Calculations on Sr4PdPt3As4 (C2) with rSCAN (remark: doubtful: it includes the strain energy of another functional's geometry) yield an enthalpy of formation of -1.13 eV per atom.
With r2SCAN, we obtain for GaAlIn2Sb4 (Cm) a crystal density of 5.271 g/cm³, an average distance from each atom to its closest neighbor of 2.707 Å, an a of 14.88 Å, a b-axis lattice constant of 4.485 Å, a unit cell dimension c of 7.794 Å and an angle β between the conventional lattice vectors a and c of 99.91 deg.
Calculations on BaIn2TeSe3 (C2) (-1% (100) biaxial strain) with HISS+SOC yield a calculated direct band gap of 2.828 eV.
Calculations on Eu3InO (Pm-3m) with v2-sregTM yield a DOS near EF (about ±0.2 eV) of 2.929 states/eV per atom, a near-EF spin polarization of 68.15 % and a largest single-site spin moment (m_max) of 6.514 Bohr magnetons.
With HSE06, we obtain for PbZn2HgSe2Te2 (Cm) (remark: without LO-TO splitting) a highest phonon wavenumber at q = 0 (without LO–TO splitting) of 208 cm⁻¹.
Calculations on HfCoZn (Cmcm) (uniaxial [100] strain of +1.5%, laterally clamped) with rMS-RPBEl yield a DOS near EF (about ±0.2 eV) of 0.539 states/eV per atom, a strain energy Es of 2.019 meV atom⁻¹ and a uniaxial stress (tension positive) of 3.781 GPa.
Calculations on ScRhCuZn (F-43m) with r2SCAN yield a DOS near EF (about ±0.2 eV) of 0.549 states/eV per atom, an average Fermi velocity of 5.326 10⁵ m/s, a direction-averaged ωp of 5.798 eV and a directionally averaged resistivity–mean free path product of 8.786 10⁻¹⁶ Ω m².
Calculations on TiMo3 (Immm) with HSE06 (remark: without LO-TO splitting) yield a highest phonon wavenumber at q = 0 (without LO–TO splitting) of 309 cm⁻¹.
With PBEsol, we obtain for Y2VCu3 (R-3m) an enthalpy of formation of 0.01 eV per atom.
Calculations on ordered Cs0.5Rb0.5CaAs (P4mm) with r2SCAN+SOC yield an enthalpy of formation of -1.06 eV per atom.
Calculations on LaPd2Cd (R-3m) with PBEsol yield a DOS near EF (about ±0.2 eV) of 0.528 states/eV per atom, an average Fermi velocity of 4.854 10⁵ m/s, a Hill-averaged shear modulus GH of 28.22 GPa, a polycrystalline Young's modulus (Hill) of 75.81 GPa, an elastic stiffness coefficient c11 of 134.4 GPa and an elastic stiffness coefficient c12 of 75.26 GPa.
With r2SCAN, we obtain for LaPdIn2 (Cmcm) a DOS near EF (about ±0.4 eV) of 0.557 states/eV per atom and a highest zone-center phonon frequency of the computed cell of 152.1 cm⁻¹.
With PBEsol, we obtain for Bi3Sb2Te (P-3m1) an enthalpy of formation of -0.03 eV per atom.
Calculations on ordered Ge0.75Si0.25 (P-4m2) (under 2 GPa pressure) with HSE06 yield a calculated Eg of 1.03 eV.
Calculations on ZnSm2Y (P4mm) with PET-OMat-S (machine-learned potential) yield an atomic volume of 28.6 Å^3/atom.
With r2SCAN+D3(BJ)-ATM, we obtain for BaZnLa2O5 (Immm) (remark: without LO-TO splitting) a highest phonon wavenumber at q = 0 (without LO–TO splitting) of 674 cm⁻¹.